Computed values

[r²SCAN] Mg2Cd2TeSe3 (space group Cm): electron effective mass = 0.17 mₑ
[PBEsol] Ga4Al2AsSb5 (space group C2): electron effective mass = 0.03 mₑ
[r2SCAN+D3(BJ)] ZrTeHI (space group R3m): electron effective mass = 0.66 mₑ
[r²SCAN] BaGa2B2O7 (space group R32, #155): electron effective mass = 0.56 mₑ
[PBEsol] C4Te6 (space group P21/c): electron effective mass = 0.60 mₑ
[LDA] ScGaO3 (space group P63/mmc, #194): electron effective mass = 0.28 mₑ
[BLYP] MgCu2SiSe4 (space group Pmn21), +4.5% biaxial strain in the (010) plane: electron effective mass = 0.12 mₑ
[r²SCAN] Al2SiO5 (space group Pnnm), +1.8% shear strain between [100] and [001] (remark: doubtful: the differences between the cells may be largely numerical noise or rounding): electron effective mass = 0.46 mₑ
[GLLB-SC] NaSrHgBi (space group F-43m, #216), -4.5% isotropic strain within the (001) plane: electron effective mass = 0.23 mₑ
[LDA] TeCl (space group P-1): electron effective mass = 0.29 mₑ
[rev-vdW-DF2] YSCl (space group Pmmn, #59): electron effective mass = 0.73 mₑ
[HSE06] SrCaCu4O4 (space group I-4m2, #119), sheared by +2.25% between the [100] and [001] axes (remark: doubtful: the cells may differ in a second way, such as a distortion that only some of them made, so their differences needn't come from the stated change): electron effective mass = 0.36 mₑ
[r²SCAN] Pb2Sn2HgS5 (space group Cm, #8), biaxially strained by +1.5% in the (001) plane, cell otherwise fixed: electron effective mass = 0.34 mₑ
[PBEsol+U] V2MoO8 (space group Cmm2, #35), +0.75% uniaxial deformation along [100]: electron effective mass = 0.91 mₑ
[PBEsol] TiBi2RuO6 (space group R3, #146): electron effective mass = 0.27 mₑ
[PBEsol] Mg2SiS4 (space group P-3m1, #164): electron effective mass = 0.32 mₑ
[HSE06] α-quartz germania, -3% strain along [0001], no Poisson relaxation: electron effective mass = 0.41 mₑ
[r2SCAN+D3(BJ)] C20Br14N4 (space group P-1, #2), 3 GPa: electron effective mass = 1.50 mₑ
[PBEsol] SrNiCl6 (space group R-3, #148): electron effective mass = 1.90 mₑ
[LDA] C10H24Cu2N4O8 (space group P-1, #2) (remark: not the ground state; doubtful): electron effective mass = 2.42 mₑ
[rev-vdW-DF2] SiSSe (space group P21/c, #14), +2% strain along [001], no Poisson relaxation: electron effective mass = 0.72 mₑ